- Td-WTe₂/ML PbI₂ contact: r2SCAN+rVV10 with HSE06 band edges (remark: this method failed a lab check: a barrier's change between two contacts, against spectra) Schottky barrier to the valence band 2.17 eV
- AlInN₂(100) (Pmc2₁) [wurtzite (11-20)] on top of Ag₂SeO₄(001) (Fddd): r2SCAN+rVV10 interface separation energy 1.75 J/m^2, shortest interatomic distance across the interface 1.80 Å, interface dipole Δ -0.196 eV
- InP(001)/HfSi interface: r2SCAN meta-GGA specific interfacial energy 0.453 J/m^2
- FeGa on amorphous HfO2: r2SCAN with HSE06 band edges (remark: a learned potential made the glass; doubtful) Schottky barrier to the valence band 3.89 eV
- I41/amd Sn(100) on Fm-3m CaO(100): r2SCAN+rVV10 with HSE06 band edges (remark: this method failed a lab check: a barrier's change between two metals on one substrate) Schottky barrier to the conduction band 2.51 eV, Schottky barrier to the valence band 2.81 eV
- P-3m1 ZrSe2(0001) on R-3m Sb2Te3(0001): r2SCAN+rVV10 interface separation energy 0.267 J/m^2, shortest interatomic distance across the interface 3.57 Å, interface dipole Δ 0.544 eV
- Pm-3m TmIn3(110) on I4/mmm Pt2Si(112): r2SCAN+rVV10 interface separation energy 2.69 J/m^2, shortest interatomic distance across the interface 2.78 Å, ΔΦ (TmIn₃ relative to Pt₂Si) -1.69 eV
- P63/mmc Dy(10-10) on P4/nmm CaHCl(001): r2SCAN+rVV10 shortest interatomic distance across the interface 2.86 Å, interface dipole Δ 0.638 eV